First-principles data

Compound; Space group; Method; Shear modulus [GPa]; Young's modulus [GPa]
Fe3O5; C2/c; r²SCAN+U; 78; 204
AcCrGe3; P63/mmc; r2SCAN meta-GGA; 50; 121